DFT results

With PBEsol, we obtain for a Sb-for-Se substitution in 2H-ZnSe (doped at 1 in 18, biaxially strained by +0.75% in the (0001) plane) an a of 4.009 Å, a c-axis length of 6.577 Å, a mean distance between the dopant and its 4 nearest neighbours of 2.561 Å and a change in cell volume per atom of 1.036 %.